{"compound": "Cd3Be3Se4Te2", "space_group": "P3m1", "method": "PBEsol", "formation enthalpy [eV/atom]": -0.45}
{"compound": "ordered Cd0.75Zn0.25Te", "space_group": "Pmm2", "method": "r²SCAN", "formation enthalpy [eV/atom]": -0.56}
{"compound": "Y2TiRh3", "space_group": "P4/mmm", "method": "PBEsol", "formation enthalpy [eV/atom]": -0.74}
{"compound": "Ti2WRu", "space_group": "Fm-3m", "method": "PBEsol", "formation enthalpy [eV/atom]": -0.29}
{"compound": "YScTe", "space_group": "P4/nmm", "method": "LDA", "formation enthalpy [eV/atom]": -1.01}
{"compound": "CoFBr", "space_group": "P21/m", "method": "r²SCAN", "remark": "doubtful: it includes the strain energy of another functional's geometry", "formation enthalpy [eV/atom]": -1.45}
{"compound": "Y2Ti2GeSi", "space_group": "P4mm", "method": "LDA", "formation enthalpy [eV/atom]": -0.75}
{"compound": "Ba3ZnN2O", "space_group": "P4/mmm", "method": "revTPSS", "formation enthalpy [eV/atom]": -1.06}
{"compound": "LiNO2", "space_group": "Imm2", "method": "RPA@r2SCAN", "formation enthalpy [eV/atom]": -0.92, "observed": "LiNO2 (phase not stated): formation enthalpy -372.4 kJ/mol (298 K)"}
{"compound": "In2Ga3AlSb6", "space_group": "Pmm2", "method": "PET-MAD-S 1.6 (machine-learned potential)", "formation enthalpy [eV/atom]": -0.23}
{"compound": "InGaAl2N3As", "space_group": "Pm", "method": "LAK", "remark": "doubtful: it includes the strain energy of another functional's geometry", "formation enthalpy [eV/atom]": -0.42}
{"compound": "Ni2Sn", "space_group": "Fd-3m", "method": "LDA", "formation enthalpy [eV/atom]": -0.07}
{"compound": "WP", "space_group": "P-6m2", "method": "r2SCAN-L", "formation enthalpy [eV/atom]": -0.36}
{"compound": "Ni2PtMn", "space_group": "P4/mmm", "method": "RPA@PBEsol", "remark": "doubtful: it includes the strain energy of another functional's geometry", "formation enthalpy [eV/atom]": -0.31}
{"compound": "Al2Cl2I3Br", "space_group": "P1", "method": "MACE-MPA-0+D3(BJ) (machine-learned potential)", "formation enthalpy [eV/atom]": -1.26}
{"compound": "Zr4PdAg", "space_group": "Cmmm", "method": "HSE06", "formation enthalpy [eV/atom]": -0.33}
{"compound": "CaAu2Si", "space_group": "R-3m", "method": "PBEsol", "formation enthalpy [eV/atom]": -0.47}
{"compound": "ordered Cd0.2Zn0.8S", "space_group": "R3m", "method": "HSE06", "formation enthalpy [eV/atom]": -0.92}
{"compound": "GaB2As3", "space_group": "P3m1", "method": "LDA", "remark": "doubtful: it includes the strain energy of another functional's geometry", "formation enthalpy [eV/atom]": 0.08}
{"compound": "Ag10SiGe", "space_group": "Imm2", "method": "r²SCAN", "formation enthalpy [eV/atom]": 0.12}
{"compound": "Li2PdO3", "space_group": "C2/m", "method": "r2SCAN+D3(BJ)-ATM", "formation enthalpy [eV/atom]": -1.48}
{"compound": "Sr2YBiO6", "space_group": "C2/m", "method": "LDA", "formation enthalpy [eV/atom]": -2.92}
{"compound": "KInS2", "space_group": "I-4m2", "method": "RPA@r2SCAN", "formation enthalpy [eV/atom]": -1.19}
{"compound": "BaY2O4", "space_group": "Fd-3m", "method": "r2SCAN+D3(BJ)-ATM", "formation enthalpy [eV/atom]": -3.60}
{"compound": "Zn2SiO4", "space_group": "Cmc21", "method": "SevenNet-0+D3(BJ) (machine-learned potential)", "formation enthalpy [eV/atom]": -1.91, "observed": "Zn2SiO4 (R-3): formation enthalpy -1636.7 kJ/mol (298 K)"}
{"compound": "Ga2SnTe", "space_group": "I-42d", "method": "HSE06", "formation enthalpy [eV/atom]": -0.20}
{"compound": "Cu3RhAl4", "space_group": "Im-3m", "method": "r2SCAN+rVV10", "remark": "doubtful: it includes the strain energy of another functional's geometry", "formation enthalpy [eV/atom]": -0.47}
{"compound": "SrCaPd2O6", "space_group": "Amm2", "method": "r2SCAN+D3(BJ)", "formation enthalpy [eV/atom]": -1.68}
{"compound": "In2B5N6P", "space_group": "R3m", "method": "MS-B86bl", "formation enthalpy [eV/atom]": 0.06}
{"compound": "Ge3Pb5", "space_group": "P-43m", "method": "PBEsol", "formation enthalpy [eV/atom]": 0.31}
{"compound": "ordered GaTe0.25S0.75", "space_group": "P3m1", "method": "r2SCAN+rVV10", "formation enthalpy [eV/atom]": -0.65}
{"compound": "Y2CuGa", "space_group": "Fm-3m", "method": "rSCAN", "formation enthalpy [eV/atom]": -0.48}